{"compound": "TiTa6W", "space_group": "Pm-3", "system": "Mo substituting for W, 1 in 4", "method": "HSE06", "substitution energy [eV]": 0.01}
{"compound": "ZrSi2", "space_group": "C2/c", "system": "Na substituting for Zr, 1 in 10", "method": "r²SCAN+SOC", "remark": "doubtful: it includes the strain energy of another functional's geometry", "substitution energy [eV]": 3.52}
{"compound": "BiBa4Se2", "space_group": "I41/amd, no. 141", "system": "phosphorus-for-selenium substitution (P_Se), 1 of 8 replaced", "method": "GGA-PBEsol", "substitution energy [eV]": 1.22}
{"compound": "InClBr2", "space_group": "P1, no. 1", "system": "tellurium-for-chlorine substitution (Te_Cl) (site 2 of 2), 1 of 8 replaced", "method": "r²SCAN+D3(BJ)", "substitution energy [eV]": 2.51}
{"compound": "Au5BiS4", "space_group": "P-1", "system": "P substituting for S (2-fold site), 1 in 12", "method": "r²SCAN+D3(BJ)", "substitution energy [eV]": 0.84}
{"compound": "Bi2Te3-type In2Te3", "system": "zirconium-for-indium substitution (Zr_In), 1 of 14 replaced", "method": "r²SCAN", "remark": "doubtful: it includes the strain energy of another functional's geometry", "substitution energy [eV]": -1.99}
{"compound": "SnCdPb3Te5", "space_group": "Cm, no. 8", "system": "silver-for-lead substitution (Ag_Pb) (site 2 of 3), 1 of 9 replaced", "method": "HSE06", "remark": "doubtful: it includes the strain energy of another functional's geometry", "substitution energy [eV]": 1.22}
{"compound": "TiHfSc4O10", "space_group": "Cm, no. 8", "system": "cadmium-for-scandium substitution (Cd_Sc) (site 1 of 4), 1 of 12 replaced", "method": "r²SCAN+D3(BJ)-ATM", "substitution energy [eV]": 8.88}
{"compound": "Zr3Hf2Se7Te3", "space_group": "P1, no. 1", "system": "antimony-for-selenium substitution (Sb_Se) (site 4 of 7), 1 of 14 replaced", "method": "HSE06+D3(BJ)", "substitution energy [eV]": 2.46}
{"compound": "skutterudite RhAs3", "system": "cobalt-for-rhodium substitution (Co_Rh), 1 of 8 replaced", "method": "r²SCAN", "substitution energy [eV]": 0.93}
{"compound": "GaFe3Ta2", "space_group": "P63/mmc, no. 194", "system": "mercury-for-gallium substitution (Hg_Ga), 1 of 6 replaced", "method": "HSE06", "remark": "doubtful: it includes the strain energy of another functional's geometry", "substitution energy [eV]": 2.14}
{"compound": "ZnTi3CN", "space_group": "P-3m1, no. 164", "system": "silicon-for-carbon substitution (Si_C), 1 of 8 replaced", "method": "GGA-PBEsol", "substitution energy [eV]": 3.59}
{"compound": "CoMn3", "space_group": "Pm-3m, no. 221", "system": "ruthenium-for-cobalt substitution (Ru_Co), 1 of 8 replaced", "method": "GGA-PBEsol", "remark": "doubtful", "substitution energy [eV]": 0.52}
{"compound": "InNi5Te", "space_group": "P4/mmm, no. 123", "system": "selenium-for-tellurium substitution (Se_Te), 1 of 4 replaced", "method": "r²SCAN+SOC", "substitution energy [eV]": -0.17}
{"compound": "AlB2N3", "space_group": "Pm, no. 6", "system": "antimony-for-nitrogen substitution (Sb_N) (site 4 of 6), 1 of 36 replaced", "method": "r²SCAN+D3(BJ)-ATM", "remark": "doubtful: the cell isn't fully relaxed", "substitution energy [eV]": 10.28}
{"compound": "β-MoB2", "space_group": "R-3m", "system": "Hf substituting for Mo, 1 in 8", "method": "SOGGA11", "remark": "doubtful: it includes the strain energy of another functional's geometry", "substitution energy [eV]": -0.74}
{"compound": "Sn3Pd12Mo", "space_group": "P4/mmm, no. 123", "system": "gallium-for-tin substitution (Ga_Sn) (site 1 of 2), 1 of 6 replaced", "method": "MS0", "remark": "doubtful: it includes the strain energy of another functional's geometry", "substitution energy [eV]": 0.08}
{"compound": "Al5Mo", "space_group": "C2/c, no. 15", "system": "strontium-for-molybdenum substitution (Sr_Mo), 1 of 6 replaced", "method": "r²SCAN-L", "remark": "doubtful: it includes the strain energy of another functional's geometry", "substitution energy [eV]": 4.39}
{"compound": "NiTi2", "space_group": "Fd-3m, no. 227", "system": "platinum-for-nickel substitution (Pt_Ni), 1 of 8 replaced", "method": "MS1", "remark": "doubtful: it includes the strain energy of another functional's geometry", "substitution energy [eV]": -1.58}
{"compound": "CuLa2SbS5", "space_group": "Ima2, no. 46", "system": "phosphorus-for-antimony substitution (P_Sb), 1 of 4 replaced", "method": "r²SCAN+SOC", "remark": "doubtful: it includes the strain energy of another functional's geometry", "substitution energy [eV]": 0.34}
{"compound": "GaIn5N4As2", "space_group": "P1, no. 1", "system": "germanium-for-arsenic substitution (Ge_As) (next to 1 Ga and 3 In), 1 of 4 replaced", "method": "HSE06", "substitution energy [eV]": 1.10}
{"compound": "GaAu2Ba5", "space_group": "Fmmm, no. 69", "system": "silver-for-gold substitution (Ag_Au), 1 of 8 replaced", "method": "r²SCAN", "remark": "doubtful: it includes the strain energy of another functional's geometry", "substitution energy [eV]": 1.14}
{"compound": "monoclinic In2Ge2O7", "system": "silicon-for-germanium substitution (Si_Ge), 1 of 6 replaced", "method": "HSE06", "substitution energy [eV]": -3.55}
{"compound": "Sn2TiO4", "space_group": "P42/mbc", "system": "Au substituting for Sn, 1 in 8", "method": "GGA-PBEsol", "substitution energy [eV]": 2.51}
{"compound": "Ga7P4Sb3", "space_group": "Cm", "system": "Si substituting for Sb (site 1 of 3), 1 in 9", "method": "LDA", "remark": "doubtful: it includes the strain energy of another functional's geometry", "substitution energy [eV]": 0.19}
{"compound": "ReMo2NbTe8", "space_group": "Pmm2, no. 25", "system": "arsenic-for-tellurium substitution (As_Te) (site 4 of 4), 1 of 32 replaced", "method": "optB88-vdW", "remark": "doubtful: it includes the strain energy of another functional's geometry", "substitution energy [eV]": 0.67}
{"compound": "diamond-cubic Ge", "space_group": "Fd-3m", "system": "Br substituting for Ge, 1 in 54", "method": "PET-OMat-S+D3(BJ) (machine-learned potential)", "substitution energy [eV]": 1.57}
{"compound": "AlCo2Ta", "space_group": "Fm-3m, no. 225", "system": "ruthenium-for-cobalt substitution (Ru_Co), 1 of 16 replaced", "method": "GGA-PBEsol", "substitution energy [eV]": -0.11}
{"compound": "BiTlLiCs", "space_group": "R3m, no. 160", "system": "germanium-for-bismuth substitution (Ge_Bi), 1 of 8 replaced", "method": "GGA-PBEsol", "substitution energy [eV]": 1.08}
{"compound": "Au3Ni", "space_group": "P4/mmm, no. 123", "system": "copper-for-gold substitution (Cu_Au) (next to 12 Au), 1 of 24 replaced", "method": "HSE06", "substitution energy [eV]": -0.11}
{"compound": "CuCo2Ta", "space_group": "P4/mmm, no. 123", "system": "zirconium-for-tantalum substitution (Zr_Ta), 1 of 8 replaced", "method": "GGA-PBEsol", "substitution energy [eV]": -0.27}
{"compound": "MgSnZn2O4", "space_group": "Cm", "system": "Au substituting for Zn (site 2 of 2), 1 in 8", "method": "HSE06", "remark": "doubtful: it includes the strain energy of another functional's geometry", "substitution energy [eV]": 2.36}